DFT results

DFT-r2SCAN run on Cs2B3C15 in P6_3/mmc, #194 finished: net moment = 0.00 μB per atom
r2SCAN+U+rVV10 run on Hg2Co12Si16O41Cl8 in Cm (remark: the magnetic order is undecided) finished: net moment = 0.46 μB per atom
DFT-r2SCAN run on Sc9Hg4B16 in P-6m2, #187 finished: net moment = 0.00 μB per atom
r2SCAN+U run on Y18MnMo5O36 in P1, #1 (remark: the magnetic order is undecided) finished: net moment = 0.05 μB per atom
DFT-r2SCAN run on Ti5O7 in C2/m, #12 finished: net moment = 0.00 μB per atom
DFT-r2SCAN run on γ-MnS in P63mc finished: net moment = 0.00 μB per atom
r2SCAN+rVV10 run on Na3Pr2YO6 in C2/m, #12 (remark: 4f moments left out) finished: net moment = 0.00 μB per atom
DFT-PBEsol run on Nd2Ni2Sn in Immm, #71 (remark: 4f moments left out) finished: net moment = 0.00 μB per atom
DFT-r2SCAN run on Cu4Zr6N6Se5 in R-3m, #166 finished: net moment = 0.00 μB per atom
DFT-r2SCAN run on NaZr5N7 in Cmcm finished: net moment = 0.00 μB per atom
DFT-r2SCAN run on ZnGa11N12 in P31m, #157 finished: net moment = 0.00 μB per atom
r2SCAN+U run on CsMo(SO4)2 in P-3, #147 (remark: the magnetic order is undecided) finished: net moment = 0.25 μB per atom